Simulation summary

Q: What does r2SCAN+rVV10 give for the reaction O-H* + MoCl5 → O-MoCl4* + HCl on hydroxylated (0001) face of hexagonal wurtzite ZnO with OH in bridging positions at 5.6 groups per nm² (lateral cell area: 1.08 nm²) (remark: the polar slab has an unscreened field)?
A: The Mo-O distance of the bond formed in the reaction, in the product geometry is 1.68 Å.

Task: estimate the r2SCAN+rVV10 result for the reaction O-H* + MoOCl4 → O-MoOCl3* + HCl on OH/H-terminated Si₀.₅Ge₀.₅(100) (Si-OH and Ge-H on every dimer, alternating from side to side along the row) (lateral cell area: 1.22 nm²) (remark: one random arrangement of the alloy).
Answer: Mo-O distance of the bond formed in the reaction, in the product geometry 1.90 Å

Task: estimate the r2SCAN+rVV10 result for the reaction MoCl5 → MoCl4* + Cl* on hydroxylated hexagonal La₂O₃(0001) (10.0 OH/nm²) (lateral cell area: 1.20 nm²) (remark: other bonds change too; the slab has a lower form; the surface has many forms, and lower ones may exist).
Answer: Mo-O distance of the bond formed in the reaction, in the product geometry 1.69 Å and Cl-La distance of the bond formed in the reaction, in the product geometry 3.05 Å

Q: What does r2SCAN+rVV10 give for the reaction MoCl5 → MoCl4* + Cl* on aminated m-HfO₂(001) with 3.8 bridging NH₂/nm² and 3.8 bridging OH/nm² (lateral cell area: 1.06 nm²) (remark: the slab has a lower form)?
A: The Mo-O distance of the bond formed in the reaction, in the product geometry is 1.88 Å and the Cl-Hf distance of the bond formed in the reaction, in the product geometry is 2.52 Å.

Task: estimate the r2SCAN+rVV10 result for the reaction O-H* + MoCl5 → O-MoCl4* + HCl on OH/H-terminated Si(100)-(2×1) (one of each per dimer, all OH on the same side of the dimer row) (lateral cell area: 1.18 nm²) (remark: other bonds change too).
Answer: Mo-O distance of the bond formed in the reaction, in the product geometry 2.37 Å